Simulation summary

[r2SCAN+rVV10 with PBEsol's Born charges and ε∞] perovskite CaTiO3 with 2 Na substituting for Ca and 1 O vacancy per 8 formula units, most favorable arrangement found, cell and ions relaxed, space group P1, pseudo-cubic axes with a ≤ b ≤ c, monodomain fixed-strain response at 0 K (remark: this method missed its lab check; the perovskite cell's tilts and polarity may come from its cation order; the cell is polar, so this may be a frozen ferroelectric's response; its force constants are noisier than usual; r2SCAN+rVV10 overestimates undoped CaTiO3's permittivity): lowest principal static permittivity = 54.5, middle principal static permittivity = 93.6, highest principal static permittivity = 141
[PBE0-D3(BJ)/SMD//B3LYP-D4] aqueous cleavage of the Si-C bond of Si(OH)2-CH2 in the ring Si(OH)2CH2(SiH2CH2) (a cluster model of SiC or SiCO) by HF, 3 additional explicit water molecules, 1 M etchant, associative mechanism (remark: this method missed its lab check; the change with temperature is unreliable): log10 of the Eyring rate per bond in s⁻¹ (80 °C, 1 mol/L of etchant) = -2.8
[PBEsol] wurtzite AlN alloyed with In and Lu at 8.33% and 8.33% of the cation sites, respectively, zero stress, single Al40In4Lu4N48 SQS, lowest-energy unconstrained switching path found, 48 f.u. reversed (remark: not checked against measurements): switching barrier = 83.4 meV per formula unit
[r2SCAN] rutile (titanium dioxide), Ti monovacancy next to F at the O position, charge -3, atom: O with 2 Ti at 1.81 to 1.82 Å, 2.0 Å from the defect: Bader charge of O (ground state) = -0.99 e, change in the Bader charge of O (from the perfect crystal) = 0.18 e
[r2SCAN] an extra N atom in amorphous Ru37Ta37N26, mean over cells, at the highest saddle of the easiest endless path (remark: a learned potential made the glass): distance from N to the nearest host atom = 1.94 Å, coordination number of N = 4.3
[HSE06+D3(BJ)] N vacancy with added F near the interface of h-BN on monolayer WSe2, 1.9 Å into the h-BN from interface 1 (remark: one site in one model; shallow levels aren't counted; includes a wider rearrangement of the stack; its depth differs with its charge): stable charge with the Fermi level at the VBM of monolayer WSe2 = 2 e, stable charge with the Fermi level at the CBM of monolayer WSe2 = 0.00 e
[r2SCAN+rVV10] single Fe adatom on a MoSe2 monolayer: distance to the nearest Se atom (at the easiest hop's saddle) = 2.38 Å, height above the clean surface's outermost atom (at the easiest hop's saddle) = 1.68 Å, Bader charge (at the easiest hop's saddle) = 0.46 e, magnitude of its Hirshfeld spin moment (at the easiest hop's saddle) = 3.53 μB
[harmonic transition-state theory on optB88-vdW//rev-vdW-DF2] reaction SiH3CH3* → CH3* + SiH3* on Ni/Si-terminated NiSi(111) precovered with 1.9 (EtCp) per nm², periodic surface cell of 1.54 square nanometres (remark: the same calculation in rev-vdW-DF2 missed its lab check on clean surfaces' barriers; only an estimate, as no saddle converged): log10 of the forward rate constant in s⁻¹ (200 °C) = 1.3, log10 of the forward rate constant in s⁻¹ (300 °C) = 3.1, log10 of the forward rate constant in s⁻¹ (400 °C) = 4.3, log10 of the backward rate constant in s⁻¹ (300 °C, per site at unit coverages) = -8.1, log10 of the reaction probability per collision from the gas (300 °C, if the layer doesn't block it) = -10.1
[HISS] gallium arsenide, interstitial Ti atom, total magnetic moment 2 μB for q = +2 and 3 μB for q = +1 (remark: this method missed its lab check): transition level above valence band (+2/+1) = 0.81 eV, transition level below conduction band (+2/+1) = 0.91 eV
[HSE06 on r2SCAN geometries] reduced-density amorphous InGaZnO4 (ρ = 5.24 g cm⁻³), O atom (neighbours Ga at 1.86 Å (which has 4 O), Ga at 1.87 Å (3 O), Ga at 2.04 Å (4 O); 2.04 Å from the defect) at an O vacancy holding one H (charge 0; as H on metal; the missing O was bonded to 2 Ga and 1 Zn; nearest metals Ga at 1.7 Å, Zn at 2.0 Å, Ga at 2.3 Å, Zn at 3.0 Å and Zn at 3.4 Å) (remark: a learned potential made the glass; it may ionize in a larger cell; this form is never the stable one in HSE06): net s spin on the atom (in its PAW sphere) = 0.006 electrons, net p spin on the atom (in its PAW sphere) = 0.061 electrons
[HISS] 4H-silicon carbide, interstitial F atom next to a C-on-Si antisite, at the h site of Si, total magnetic moment 0 μ_B for q = +1 and 1 μ_B for q = 0 (remark: one charge is never the lowest (negative U)): mass-weighted displacement ΔQ between the charge states (+1/0) = 1.28 amu^½ Å, largest displacement of an atom between the charge states (+1/0) = 0.20 Å
[HISS] tin on the zinc site near the interface of a-Al2O3 on a-InGaZn4O7, distance to interface 2 = 0.3 Å, in a-Al2O3, O coordination number 3 (remark: one site in one model; a metastable level in HSE06; the same calculation in HSE06 missed its lab check): transition level above valence band of amorphous InGaZn4O7 (+2/+1) = 2.68 eV, transition level above valence band of amorphous InGaZn4O7 (+1/0) = 2.18 eV
[transition-state theory with Eckart tunneling on CCSD(T)//ωB97X-D3(BJ)] addition channel of the gas-phase VOCl3 + Si2H6 reaction leading to V(SiH3O)(SiH3)Cl3 (remark: not checked against measurements; may be far slower at low pressure; its basis overbinds saddles with such heavy atoms, so the barrier is probably too low): log10 of the rate constant in cm³ molecule⁻¹ s⁻¹ (100 °C, high-pressure limit) = -32.3, log10 of the rate constant in cm³ molecule⁻¹ s⁻¹ (200 °C, high-pressure limit) = -28.6, log10 of the rate constant in cm³ molecule⁻¹ s⁻¹ (300 °C, high-pressure limit) = -26.2, log10 of the rate constant in cm³ molecule⁻¹ s⁻¹ (400 °C, high-pressure limit) = -24.5
[RPBE at r2SCAN's lattice] bixbyite indium oxide in Ia-3, Zn at the In position next to Si at the In position, charge 0, C1 symmetry, local vibrational mode: the 3rd highest of 4 found about its light atoms (remark: its lab check passed, but had no case like this; the structure may be metastable in r2SCAN): harmonic wavenumber = 714 cm-1
[r2SCAN+rVV10] bare Si0.5Ge0.5(100) in the p(2×2) buckled-dimer reconstruction, etch step CH2F2(g) → CH2F (on 1 Ge) + F (on 1 Si) (CH2F2 breaking its C-F bond), lateral cell size: 1.22 nm² (remark: one random arrangement of the alloy): F-C distance at the transition state (a bond that the reaction breaks) = 1.75 Å, lower bound on the transition state's imaginary frequency = 414 cm-1
[ωB97X-D3(BJ)] gaseous MoCl3(NCMe)⁻, triplet, rearranged, anion of: (acetonitrile)trichloromolybdenum: shortest Mo-Cl distance = 2.315 Å, Mo-N distance = 2.018 Å